formula  symmetry  case  theory  remark  result
Ni5GeS2  I4/mmm  O substituting for S, 1 in 8  r²SCAN+rVV10  -  a-axis length 3.526 angstrom; unit-cell edge length c 17.05 angstrom; average distance from the dopant site to its 4 nearest neighbors 1.948 angstrom
orthorhombic Au2CsP(010) surface  Cmcm, no. 63  7.2 Å slab  HSE12s  -  E_vac − E_CBM 1.73 eV
trigonal ordered Mg0.5Zn0.5S0.625Te0.375  P3m1, no. 156  Br_S (site 3 of 5), 1 out of 15  r²SCAN+D4  -  substitution energy 1.46 eV
Cs3TcO4  I-42m  -  SG4  doubtful  hole effective mass (harmonic mean over directions) 3.804 m_e
PbZr3O7  P21/m  F substituting for O (site 6 of 7), 1 in 28  r2SCAN  -  total magnetic moment per cell 1 μ_B; maximum atom-resolved spin moment 0.099 μ_B
NdCrO4  I41/amd  (110) surface, 5.1 Å film  HSE06  doubtful  calculated E_gap 2.35 eV
triclinic Sn2Si5  P1, no. 1  -  HSE06  -  average DOS within approximately ±0.4 eV of the Fermi level 0.043 states/eV per atom
rhombohedral AlGa3Zn3  R-3, no. 148  He_i^0, 28-site supercell  r²SCAN+SOC  -  average DOS within approximately ±0.4 eV of the Fermi level 0.266 states/eV per atom
monoclinic Fr2GeAs2  C2/c, no. 15  Li_i^0, 30-site supercell, all Δμ = 0 relative to the elemental phases  r2SCAN  -  ΔE_f 0.58 eV
InSe  -  (001) film, about 9 Å thick, with Pb for the outermost In  PBEsol  -  average DOS within approximately ±0.2 eV of the Fermi level 0.298 states/eV per atom
monoclinic Ge2BiSb3Te8  Cm, no. 8  Pb_Sb (site 2 of 3), 1 out of 9  r²SCAN+rVV10  -  calculated widest DOS gap near the Fermi level E_F 0.215 eV; calculated occupied-unoccupied gap 0.000 eV
IrPdSi2  Pmc21  (010) surface, 18.2 Å film  MVS  -  average DOS within approximately ±0.2 eV of the Fermi level 0.189 states/eV per atom